Calculated properties

When a sheet of MoTe2 is calculated with LDA, the average in-plane Young's modulus Y2D is 90.99 N/m.

We ran PET-OMAD-S (machine-learned potential) on a 2D sheet of Al2SeS and found that its average in-plane Young's modulus Y2D is 72.32 N/m.

When a 2D sheet of SnTeSe is calculated with GGA-PBEsol, the average in-plane Young's modulus Y2D is 46.05 N/m.

We ran r²SCAN on a 2D sheet of WMoTe4 and found that its average in-plane Young's modulus Y2D is 86.96 N/m.